First-principles data

formula & system & method & remark & Ga 2p3/2 XPS binding energy referred to the vacuum level of the surface before adsorption and calibrated to a single measured peak [eV] \\
\hline
amorphous InGaZnO$_{4}$ surface with OH at an areal density of 6.9 nm⁻² & surface Ga atom (bonded to 3 O, and to F of the adsorbate; 1.2 Å below the adsorbate-free surface's top heavy atom) beside reacted HF (split into F (on Ga) and H (on O)), θ = 0.86 nm⁻² & HSE06 ΔSCF on r²SCAN+rVV10 geometries & its lab check passed, but had no case like this; one small patch, and a learned potential made the glass; the surface is metastable, as it has a lower form; its calibration, in a metal, may not carry over; other products may be lower & 1122.51 \\